HfS2 (P-3m1) with P on 5.56% of the S sites (1.7×10²¹ cm⁻³), bulk layered crystal, periodic array of neutral dopants, at the undoped r2SCAN+rVV10 lattice, no spin-orbit coupling | LAK on r2SCAN+rVV10 geometries (remark: not checked against measurements) | host-core-aligned shift of the conduction band minimum (CBM) with doping: 0.061 eV | spectral weight PKm(k) of the conduction band edge state: 99 % | proportion of the CBM wavefunction residing on P: 1.7 % | minority-spin CBM minus majority-spin CBM: 0.019 eV